DFT results

With M08-HX, we obtain for GaSe2 (P1, no. 1) (+2.4% [100] uniaxial strain) a theoretical lowest direct bandgap of 4.090 eV.
Calculations on InO4Ru (P21/c, no. 14) with mTASK yield a D(E) averaged from about 0.4 eV below to about 0.4 eV above EF of 0.138 states/eV per atom, a spin polarization near EF of 76.49 % and a maximum site-projected spin moment of 2.184 Bohr magnetons.
With CHGNet 0.3.0 (machine-learned potential), we obtain for I3LuO9 (P21/c, no. 14) (same cell size and shape as EuI3O9) a bulk modulus K of 17 GPa.
With rev-vdW-DF2, we obtain for SSeSn (Pm, no. 6) a theoretical lowest direct bandgap of 0.666 eV.
With DFT (PBEsol), we obtain for Ir3MnNb2 (Cmmm, no. 65) (FM configuration) a lattice parameter a of 3.872 Å, a b-axis lattice constant of 11.81 Å, a c-axis length of 3.815 Å, a density of 15.56 g/cm3 and a mean distance to the closest neighbouring atom of 2.668 Å.
With SevenNet-l3i5 (machine-learned potential), we obtain for AgCo4NiGa2 (R-3m) a second-order elastic constant C11 of 268.6 GPa, a second-order elastic constant C12 of 130.8 GPa, a second-order elastic constant C13 of 108.2 GPa, a second-order elastic constant C33 of 190.9 GPa and a second-order elastic constant C44 of 28.83 GPa.
With r2SCAN meta-GGA, we obtain for Ca8CdInZn6 (Cmmm, no. 65) a volume of 25.4 Å³/atom.
Calculations on Ru3Ir2NiAl2 (P4/mmm) with HSE06 hybrid DFT yield a D(E) averaged from about 0.2 eV below to about 0.2 eV above EF of 0.464 states/eV per atom.